At the r2SCAN+rVV10 level, V (space group Im3̄m) (partner: Mg(0001), face: (1 1 0)) shows a work of adhesion to Mg(0001) by r2SCAN+rVV10 of 2.73 J/m², a wetting ratio with Mg(0001) by r2SCAN+rVV10 of 1.928 and an energy of the interface with Mg(0001) by r2SCAN+rVV10 of 0.90 J/m².

At the r2SCAN+rVV10 level, the Fd3̄m SrPd₂ (111)/P3̄m1 Ba₅Nb₄O₁₅ (0001) interface (remark: this method failed a lab check: work of separation) shows a work of separation of 1.70 J/m².

At the r2SCAN+rVV10 with HSE06 band edges level, a P6₃/mmc RhTe (101̄0) contact on R3m BaTiO₃ (112̄0), lattice match 2 (remark: this method failed a lab check: a barrier's change between two metals on one substrate) shows an electron barrier of 1.30 eV and a hole barrier of 2.37 eV.

According to HSE06+SOC, the interface of InGaSb (18.75% In) with InAlSb (25% In), strained to InAs (001) has an electron barrier from the first layer into the second of 0.480 eV, a hole barrier from the first layer into the second of 0.307 eV, a computed first layer's gap of 0.439 eV and a computed second layer's gap of 1.23 eV.

According to a dielectric-dependent hybrid+SOC, the interface of PbZrO₃ with La₀.₅Y₀.₅ScO₃, strained to LaScO₃ (001) has a hole barrier from the first layer into the second of 0.805 eV, a computed first layer's gap of 3.41 eV and a computed second layer's gap of 6.18 eV.

At the r2SCAN+rVV10 level, the Fm3̄m Rh₂P (111)/Cccm SrGa₂Te₄ (110) interface, lattice match 2 shows a shortest distance across of 2.44 Å and an interface dipole of 0.0927 eV.

According to r2SCAN+rVV10, the F4̄3m TiPtGe (100)/I4₁/amd BaCu₂O₂ (001) interface has a work of separation of 2.15 J/m², a shortest distance across of 1.92 Å and an interface dipole of 2.56 eV.

According to r2SCAN+rVV10 with HSE06 band edges, a Pm3̄m CoAl (111) contact on R3̄m MgAl₂Se₄ (0001) (remark: this method failed a lab check: a barrier's change between two metals on one substrate) has an electron barrier of 0.332 eV and a hole barrier of 1.63 eV.

At the r2SCAN level, CaZn₂ intermetallic (space group Imma) shows a volume of 21 Å³ per atom.

At the r2SCAN+rVV10 with HSE06 band edges level, R-3c NdAlO3(0001) on P42/mnm MgF2(101) (remark: 4f levels left out) shows a valence offset (film less substrate) of 2.65 eV and a conduction offset (film less substrate) of -1.31 eV.

According to r2SCAN+rVV10, the Fm3̄m Pt (111)/Pca2₁ ZrO₂ (110) interface has a shortest distance across of 2.05 Å and an interface dipole of 1.65 eV.

According to a dielectric-dependent hybrid+SOC, the interface of SrZrO₃ with K₀.₅Na₀.₅Ta₀.₅Nb₀.₅O₃, strained to KNbO₃ (001) (remark: this method failed a lab check: barrier for electrons) has an electron barrier from the first layer into the second of -2.13 eV.